First-principles data

crystal	functional	remark	result
CdGeAs2(101)/ZnIn2Te4(100) interface	r2SCAN+rVV10	-	interface separation energy 0.451 J/m²; smallest cross-interface atomic separation 2.39 angstrom; interface dipole Δ -0.821 eV
BaO(100)/t-HfO2(001) interface	r2SCAN+rVV10	-	interface separation energy 0.924 J/m²; smallest cross-interface atomic separation 1.94 angstrom; interface dipole Δ -2.16 eV
Bi(0001)/tetragonal YSi2(001) interface	r2SCAN+rVV10	-	interface separation energy 0.669 J/m²; smallest cross-interface atomic separation 2.92 angstrom; contact potential Vc -0.327 eV
Pm-3m ScPt(110) on Pm-3m PdCu3(110)	r2SCAN+rVV10	-	interface separation energy 3.13 J/m²; smallest cross-interface atomic separation 2.53 angstrom; contact potential Vc -0.666 eV
BeS(110)/CuInS2(101) interface	r2SCAN+rVV10	-	interface separation energy 0.775 J/m²; smallest cross-interface atomic separation 2.05 angstrom; interface dipole Δ -0.609 eV
TiN(100)/ZnGeP2(110) interface	r2SCAN+rVV10	this method failed a lab check: work of separation	interface separation energy 1.06 J/m²
cubic LaAlO3(110)/BiOF(001) interface, lattice match 2	r2SCAN+rVV10	-	interface separation energy 1.00 J/m²; smallest cross-interface atomic separation 1.90 angstrom; interface dipole Δ 0.545 eV
R-3m KPrTe2(10-14) on R-3c Ga2O3(10-11)	r2SCAN+rVV10	-	interface separation energy 0.985 J/m²; smallest cross-interface atomic separation 2.16 angstrom; interface dipole Δ -1.05 eV
Cu2O(110)/CsBr(110) interface, lattice match 2	r2SCAN+rVV10	-	interface separation energy 0.868 J/m²; smallest cross-interface atomic separation 2.28 angstrom; interface dipole Δ 1.24 eV
Pnma GeS(100) on Pbcn CaB2O4(101)	r2SCAN+rVV10	-	interface separation energy 0.317 J/m²; smallest cross-interface atomic separation 2.10 angstrom; interface dipole Δ 0.530 eV
Lu2O3(110)/Dy2O3(110) interface	r2SCAN+rVV10	-	interface separation energy 3.27 J/m²; smallest cross-interface atomic separation 2.17 angstrom; interface dipole Δ 0.480 eV
CaWO4(001)/PrN(100) interface	r2SCAN+rVV10	-	interface separation energy 0.793 J/m²; smallest cross-interface atomic separation 2.62 angstrom; interface dipole Δ 0.0745 eV
Fm-3m Al(110) on F-43m GaAs(110)	r2SCAN+rVV10	this method failed a lab check: work of separation	interface separation energy 1.13 J/m²
Pt(111)/ZrB12(110) interface	r2SCAN+rVV10	-	interface separation energy 5.00 J/m²; smallest cross-interface atomic separation 2.01 angstrom; contact potential Vc 1.09 eV
Os(0001)/Ru(0001) interface	r2SCAN+rVV10	-	interface separation energy 6.74 J/m²; smallest cross-interface atomic separation 2.65 angstrom; contact potential Vc 0.382 eV
PtSe2(0001)/Cr5B3(112) interface	r2SCAN+rVV10	-	interface separation energy 2.47 J/m²; smallest cross-interface atomic separation 2.04 angstrom; contact potential Vc -0.0850 eV